Calculated properties

| Crystal | Case | Theory | Remark | Result |
|---|---|---|---|---|
| H-terminated Si(100)-(2×1) with one H per dimer atom | reaction Si-H* + Mn(EtCp)2 → Si-Mn(EtCp)* + EtCpH (ligand exchange on a hydrogen-ended surface), 1.18 nm² surface cell | RPBE//r2SCAN+rVV10 | not checked against measurements; a higher saddle may lie on the way; a spin crossing wasn't calculated; its electronic state is in doubt; the path was followed in a higher electronic state; the saddle covers only a later part of the step; the saddle covers only part of the step | reverse activation barrier measured from the adsorbed final state 1.22 eV |
| C3≡Si• dangling bond near the Al2O3/4H-SiC(0001) interface | 0.8 Å into the 4H-SiC from interface 1, the Si face, (0001), of 4H-SiC against Al2O3, total charge 0, reaction: Si• + HCl → Si-Cl + H | HISS | one path at one site in one model; a doubtful saddle; no saddle lies above both ends; the path dips below its end; not checked against measurements | energy of the transition state relative to the final state 0.78 eV |
| bare (110)-oriented InAs substrate | etch step *In + *AsH2 + HBr(g) → *In-Br + AsH3(g) (HBr turning AsH2 into AsH3; once the site has reacted with 2 HBr), 1.57 nm² surface cell | rev-vdW-DF2//r2SCAN+rVV10 | not checked against measurements; a higher saddle may lie on the way; a lower path may exist; the saddle covers only a later part of the step; the saddle covers only part of the step | E(TS) − E(adsorbed products) 0.47 eV |
| a Ga dangling bond (backed by three N) near the interface of SiO2 on the polar faces of Al0.25Ga0.75N | 0.6 Å into the Al0.25Ga0.75N from interface 1, the metal face, (0001), of Al0.25Ga0.75N against SiO2, total charge 0, reaction: among the atoms of Ga-Cl + H2O, a step that breaks Al-Cl and forms Al-O | RPBE | one path at one site in one model; a more direct path may be much lower; may include a change elsewhere in the stack; not checked against measurements | energy of the transition state relative to the final state 1.70 eV |
| LaF3 (0001) | ligand transfer F* + MoO2Cl2 → Cl* + MoO2FCl, which hands Cl to a top La atom (originally bonded to 9 F), 1.33 nm² surface cell | rev-vdW-DF2//r2SCAN+rVV10 | r2SCAN+rVV10 missed its lab check on barriers; a higher saddle may lie on the way; a lower path may exist; other bonds change too | reverse reaction barrier with the products still adsorbed 0.24 eV |
| β-phase Si3N4(0001) with mixed surface termination, 6.0 NH2 plus 6.0 NH per nm² | etch step (*N)2(*NH)SiF + HCl(g) → (*N)(*NH)SiClF + *NH (HCl breaking the Si-N back bond (to *N)), 1.50 nm² surface cell | rev-vdW-DF2//r2SCAN+rVV10 | r2SCAN+rVV10 missed its lab check on barriers; a higher saddle may lie on the way; the saddle covers only a later part of the step; the saddle covers only part of the step | activation barrier in the reverse direction 0.27 eV |
| hydroxylated hexagonal La2O3(0001), with 10.0 OH per nm² | reaction O-Zr(NMe2)3* + H2O → O-Zr(NMe2)2(OH)* + HNMe2 (co-reactant's ligand exchange; following O-H* + Zr(NMe2)4 → O-Zr(NMe2)3* + HNMe2; the grafted Zr is bonded to one O and two OH of the surface), 1.20 nm² cell | ωB97M-V//r2SCAN+rVV10 | r2SCAN+rVV10 missed its lab check on barriers; a higher saddle may lie on the way; the saddle covers only a later part of the step; the saddle covers only part of the step | reverse activation barrier measured from the adsorbed final state 0.04 eV |
| regular Al-O bond near the interface of Al2O3 on As-terminated In0.5Ga0.5As(001) | 1.0 Å into the amorphous Al2O3 from interface 1, the upper As-terminated (001) face of In0.5Ga0.5As against Al2O3, total charge 0, reaction: Al-O + HCl → Al-Cl + H-O | HISS | one path at one site in one model; the bonds that change differ from those named; an end point may not be fully relaxed; more than one step, with one saddle converged; not checked against measurements | energy of the transition state relative to the final state 2.17 eV |
| α-cristobalite SiO2(101) surface with 4.9 single silanols/nm² | etch step (*O)SiF3 + H2O(g) + H2O(g) → *OH + H2O(g) + SiF3(OH)(g) (H2O breaking the last Si-O back bond, with a second H2O as the proton's relay; once the site has reacted with 2 HF), 1.63 nm² surface cell | HSE06-D3(BJ)//r2SCAN+rVV10 with a CCSD(T) cluster correction | r2SCAN+rVV10 missed its lab check on barriers; a higher saddle may lie on the way; the saddle covers only a later part of the step; the saddle covers only part of the step | E(TS) − E(adsorbed products) 0.83 eV |
| InF3 (01-12) | ligand transfer F* + SiCl4 → Cl* + SiFCl3, which hands Cl to a top In atom (originally bonded to 6 F; already with 1 Cl in place of as many F), 1.17 nm² surface cell | r2SCAN+rVV10 | this method missed its lab check on barriers; a lower path may exist; other bonds change too | reverse reaction barrier with the products still adsorbed 1.09 eV |
| an O vacancy near the interface of SiO2 on Si(001) | 0.1 Å into the Si from interface 1, total charge +1, reaction: Si-H-Si → Si-Si + H on a nearby anion | HISS | one path at one site in one model; more than one step, with one saddle converged; the products have a lower arrangement; not checked against measurements | energy of the transition state relative to the final state 0.88 eV |
| hydroxylated wurtzite ZnO(0001), with 5.6 bridging OH per nm² | reaction OH* + H2S → SH* + H2O (surface group's replacement), 1.08 nm² cell | ωB97M-V//r2SCAN+rVV10 | not checked against measurements; a barrierless path may exist; a higher saddle may lie on the way; the polar slab has an unscreened field; the product isn't quite the equation's; the saddle covers only a later part of the step; the saddle covers only part of the step | reverse activation barrier measured from the adsorbed final state 0.35 eV |
| amorphous Ta2O5 surface with an OH density of 4.7 nm⁻² | reaction O-Zr(C5H5)(NMe2)2* + H2O → O-Zr(C5H5)(NMe2)(OH)* + HNMe2 (co-reactant's ligand exchange; following O-H* + ZrCp(NMe2)3 → O-Zr(C5H5)(NMe2)2* + HNMe2; the grafted Zr is bonded to one O of the surface; one surface proton has also moved), 1.27 nm² surface cell | rev-vdW-DF2//r2SCAN+rVV10 | r2SCAN+rVV10 missed its lab check on barriers; a barrierless path may exist; a lower path may exist; one patch of a glass that a learned potential made; other bonds change too; the starting surface has a lower form | reverse activation barrier measured from the adsorbed final state 1.68 eV; overall barrier height, largest energy difference between any state and a later, higher one, counting desorption 0.65 eV |
| Ge dangling bond backed by two Si and one Ge near the interface of SiO2 on relaxed Si0.5Ge0.5(001) | 0.5 Å into the Si0.5Ge0.5 from interface 2, total charge 0, reaction: Ge-H + NH3 → Ge-NH2 + H2 | DFT-r2SCAN | one path at one site in one model; an end point may not be fully relaxed; not checked against measurements | energy of the transition state relative to the final state 0.25 eV |
| chlorine-passivated silicon (001) 2×1 surface at +1.5% strain parallel to the surface | reaction C (second layer) + Si (top layer) → C (top layer) + Si (second layer) (direct exchange between the top two layers; the two bonded atoms swap places directly, with no adatom or vacancy to help), 2.44 nm² surface cell | RPBE//r2SCAN+rVV10 | not checked against measurements | reverse barrier (largest rise from a minimum to a saddle) 1.75 eV |
| near-interface indium dangling bond (backed by two arsenic atoms and one oxygen atom) in a stack of HfO2 on indium-terminated InAs(001) | 0.3 Å into the InAs from interface 1, the upper cation-terminated (001) face of InAs against HfO2, total charge +1, reaction: In-H → bare In + H in a nearby bond | HISS | one path at one site in one model; the bonds that change differ from those named; an end point may not be fully relaxed; not checked against measurements | energy of the transition state relative to the final state 0.33 eV |
| Br-covered Ta(110) (0.8 Br atoms per nm² on the terrace) | etch step *Ta + *Br → TaBr(g) (the Ta is an adatom, and takes Br from the terrace), 1.23 nm² surface cell | rev-vdW-DF2//r2SCAN+rVV10 | not checked against measurements; a higher saddle may lie on the way; its electronic state is in doubt; the product is barely a minimum | reverse reaction barrier with the products still adsorbed 0.01 eV |
| O vacancy near the interface of HfO2/SiO2 on the (110) surface of Si | 0.1 Å into the amorphous HfO2 from interface 2, the first interface of SiO2 with HfO2, total charge +1, reaction: H in the O vacancy → the vacancy + H on a nearby anion | DFT-r2SCAN | one path at one site in one model; an end point may not be fully relaxed; the path dips below its end; not checked against measurements | energy of the transition state relative to the final state 1.05 eV; reaction energy (negative = exothermic) 2.43 eV |
| clean (001)-oriented β-Mo2N slab | etch step *NH + HCl(g) → Cl (on 2 Mo) + *NH-H (HCl splitting its H-Cl bond; once the site has reacted with 1 HCl), 1.44 nm² surface cell | r2SCAN+rVV10 | not checked against measurements; a barrierless path may exist; a higher saddle may lie on the way; a lower path may exist; r2SCAN+rVV10's magnetism here may be an artefact; the saddle covers only a later part of the step; the saddle covers only part of the step; the surface is metastable, as it has a lower form | activation barrier in the reverse direction 0.38 eV |
| otherwise bare GaN(10-10) | reaction SiH4(g) + NH2* → NH(SiH3)* + H2(g) (exchange with a surface group; the molecule's Si atom gives one of its own H atoms to the leaving group, and takes the surface's) at a surface Ga atom, with an H-terminated N neighbour, 1.32 nm² supercell | rev-vdW-DF2//r2SCAN+rVV10 | not checked against measurements; a higher saddle may lie on the way; other bonds change too; the reference surface relaxed to a lower form; the saddle covers only a later part of the step; the saddle covers only part of the step; the surface rearranged as it relaxed | reverse activation barrier measured from the adsorbed final state 1.73 eV |
| an O vacancy near the interface of amorphous Al2O3 on amorphous SiO2 | 0.9 Å into the amorphous SiO2 from interface 1, total charge 0, reaction: Si-Si + H2O → Si-OH + H-Si | r2SCAN+rVV10 | one path at one site in one model; an end point may not be fully relaxed; more than one step, with one saddle converged; the path dips below its end; the products have a lower arrangement; not checked against measurements | energy of the transition state relative to the final state 1.22 eV |
| GaAs(110), with one OH on each top Ga and one H on each top As | etch step *Ga + *OH + HCl(g) → *Ga-Cl + H2O(g) (HCl turning OH into H2O), 1.35 nm² cell | rev-vdW-DF2//r2SCAN+rVV10 | not checked against measurements; a higher saddle may lie on the way; the saddle covers only a later part of the step; the saddle covers only part of the step; the surface is metastable, as it has a lower form | reverse reaction barrier with the products still adsorbed 0.54 eV |
| (2×1) Si0.5Ge0.5(100) with one fluorine atom chemisorbed on each atom of the surface dimers | etch step (*Si)GeF3 + *Ge-F → *Si + *Ge + GeF4(g) (GeF4 leaving, with a neighbour's F; once the site has reacted with 2 F2), at the Ge that starts bonded to F at 1.70, F at 1.76, F at 1.76, F at 2.27 and Si at 2.37 Å, whose 2.37 Å bond breaks, 1.22 nm² cell | r2SCAN+rVV10 | this method missed its lab check on barriers; a higher saddle may lie on the way; may include the relief of strain in an etched pit; one random arrangement of the alloy; the saddle covers only a later part of the step; the saddle covers only part of the step | E(TS) − E(adsorbed products) 0.47 eV |
| bare α-Al2O3(1-102) | etch step *OH + *OH → *O + H2O(g) (H2O forming from OH and a neighbouring OH; once the site has reacted with 2 HF), 1.22 nm² cell | r2SCAN+rVV10 | not checked against measurements; the initial surface may have a lower form; the product is barely a minimum | E(TS) − E(adsorbed products) 0.02 eV |
| otherwise clean AlN(10-10) | reaction NH3(g) + H* → NH2* + H2(g) (exchange with a surface group; the molecule's H atom bonds to the surface group's H atom, and the rest of the molecule stays on the surface) at a surface Al atom, 1.23 nm² cell | RPBE//r2SCAN+rVV10 | not checked against measurements; a higher saddle may lie on the way; the barrier may be largely the molecule's release from another site; the saddle covers only a later part of the step; the saddle covers only part of the step; the saddle may be that of another motion | reverse activation barrier measured from the adsorbed final state 0.03 eV |
| germanium dangling bond back-bonded to three germanium atoms near the interface of GeO2 with Ge(001) | 1.5 Å into the Ge from interface 2, total charge 0, reaction: Ge• + H2O → Ge-OH + H | LC-ωPBE | one path at one site in one model; the end is hardly a minimum; the climb out of an intermediate well exceeds this barrier; more than one step, with one saddle converged; not checked against measurements | energy of the transition state relative to the final state 0.09 eV |
| otherwise H-covered Ge(001)-2×1 | reaction SiH3* + H* → SiH2* + H2(g) (elimination from an adsorbed fragment; the group's H leaves with the other site's H) at neighbouring atoms of two dimers in one row (Ge-SiH3 and Ge-H), 2.56 nm² cell | r2SCAN+rVV10 | not checked against measurements | reverse activation barrier measured from the adsorbed final state 1.36 eV |
| regular Si-O bond near the SiO2/4H-SiC(11-20) interface | 0.2 Å into the 4H-SiC from interface 1, total charge 0, reaction: Si-O + H2O → Si-OH + H-O | RPBE | one path at one site in one model; may include a change elsewhere in the stack; the products have a lower arrangement; not checked against measurements | energy of the transition state relative to the final state 1.47 eV; reaction energy (negative = exothermic) 2.08 eV |
| a regular As-As bond near the interface of Al2O3 on As-terminated GaAs(001) | 1.0 Å into the GaAs from interface 1, the upper As-terminated (001) face of GaAs against Al2O3, total charge 0, reaction: As-As + NH3 → As-NH2 + H-As | RPBE | one path at one site in one model; the products have a lower arrangement; not checked against measurements | energy of the transition state relative to the final state 0.04 eV; reaction energy (negative = exothermic) 1.70 eV |
| anatase TiO2(001) without adsorbates | etch step COF2(g) → COF (on 1 O and 1 Ti) + F (on 1 Ti) (COF2 breaking its C-F bond), 1.28 nm² surface cell | HSE06-D3(BJ)//r2SCAN+rVV10 | not checked against measurements; a barrierless path may exist; a higher saddle may lie on the way; the path starts from an adduct; the saddle covers only a later part of the step; the saddle covers only part of the step; the surface is metastable, as it has a lower form | activation barrier in the reverse direction 1.03 eV |